DFT results

We ran r2SCAN with a full core hole on an O atom (neighbours Ga at 1.84 Å (which has 4 O), Zn at 1.98 Å (4 O), In at 2.11 Å (5 O); 3.14 Å from the defect) at an O vacancy (charge +2; the missing O was bonded to 2 In and 1 Ga; nearest metals In at 2.2 Å, Ga at 2.3 Å, Zn at 2.8 Å and In at 3.3 Å) in low-density amorphous InGaZnO₄ (4.75 g/cm³) (remark: such values missed their lab check; a learned potential made the glass; includes a lasting rearrangement of the glass) and found that its oxygen K-edge absorption threshold shift ΔE relative to the same atom in the absence of the defect is 0.11 eV and its E_centroid(with defect) − E_centroid(without defect) for the same atom's O K-edge absorption is -0.35 eV.